Simulation summary

Q: What does r2SCAN+rVV10 give for Ti substituting for Si at the coincidence interface of Si-terminated CoSi2(111) with two sheets of graphene (substituting on the most compressed Si site, one solute atom per 1.10 nm², matched at 3:7 surface cells, rotated by 10.9°, graphene strained by 0.1% and 0.1%) (remark: not checked against measurements; an idealized interface, with no sites tried inside the graphene)?
A: The bulk-to-segregation-site energy difference for the solute, substitutional in bulk CoSi2 as reference (negative = exothermic segregation) is -0.15 eV.

Task: estimate the PBEsol result for Ti substituting for Si at the Σ3 (112)[1-10] symmetric tilt boundary in fluorite CoSi2 (solute coverage of one atom per 1.04 nm²) (remark: not checked against measurements).
Answer: segregation energy at the most stable site, relative to a substitutional site in bulk CoSi2 (negative = favorable segregation) -0.63 eV

Task: estimate the RPBE result for Mo_Si at the CoSi2(111)/Ru(0001) coincidence interface (Si-terminated CoSi2) (solute coverage 1 atom per 0.86 nm², 7:13 coincidence cell, 5.2° rotation, Ru strained 2% and 2%) (remark: not checked against measurements; an idealized interface, with no sites tried inside the Ru).
Answer: segregation energy at the most stable site, relative to a substitutional site in bulk CoSi2 (negative = favorable segregation) 0.02 eV

Q: What does r2SCAN give for P (Si site) at the Si-term. CoSi2(111)/Si-term. 3C-SiC(111) coincidence interface (solute occupying an Si site 1.0 Å from the interface plane, one per 1.10 nm², surface cells matched 9:13, rotated by 13.9°, SiC strained 1.5% and 1.5%) (remark: not checked against measurements; an idealized interface, with no sites tried inside the SiC)?
A: The bulk-to-segregation-site energy difference for the solute, substitutional in bulk CoSi2 as reference (negative = exothermic segregation) is -0.66 eV.

Task: estimate the RPBE result for Ti replacing Si at the coincidence-lattice interface between Si-terminated CoSi2(111) and N-terminated TaN(0001) in the WC structure (1 solute per 0.86 nm², 7:12 surface unit cell match, twist angle 10.9°, TaN strain -2.2% and -2.2%) (remark: not checked against measurements; an idealized interface, with no sites tried inside the TaN; a lower structure may exist; the clean interface may be only metastable).
Answer: segregation energy at the most stable site, relative to a substitutional site in bulk CoSi2 (negative = favorable segregation) -2.02 eV

Q: What does PBEsol give for Sn substituting for Co at the coincidence interface of Si-terminated CoSi2(111) with β-Si3N4(0001) (1 solute per 0.49 nm², 4:1 surface unit cell match, twist angle 0°, Si3N4 strain -1.2% and -1.2%) (remark: not checked against measurements; an idealized interface, with no sites tried inside the Si3N4; depends on the coverage, as the cell is narrow)?
A: The segregation energy at the most stable site, relative to a substitutional site in bulk CoSi2 (negative = favorable segregation) is -1.62 eV.